First-principles data

orthorhombic BiScO3 (Pnma, orthorhombic) was studied in DFT-r2SCAN, where its shear modulus of elasticity equals 61.6 GPa, its E equals 153 GPa, its Poisson ratio equals 0.24, its ρ equals 7.28 g/cm³, its bulk modulus B equals 95.6 GPa and its AU equals 0.15.

hexagonal Hf4InSnN2 (P-6m2, hexagonal) was studied in DFT-r2SCAN, where its shear modulus of elasticity equals 90.2 GPa, its E equals 227 GPa, its Poisson ratio equals 0.26, its ρ equals 12.1 g/cm³, its bulk modulus B equals 158 GPa and its AU equals 0.12.

tetragonal Tm10S19 (P42/n, tetragonal) was studied in DFT-r2SCAN, where its shear modulus of elasticity equals 54.2 GPa, its E equals 136 GPa, its Poisson ratio equals 0.26, its ρ equals 6.75 g/cm³, its bulk modulus B equals 94.6 GPa and its AU equals 0.16.

Within DFT-r2SCAN, trigonal Y6Ge3S14 (P3, trigonal) is found to have a shear modulus of elasticity of 26.7 GPa, an E of 69.8 GPa, a Poisson ratio of 0.31, a ρ of 4.04 g/cm³, a bulk modulus B of 55.7 GPa and an AU of 3.6.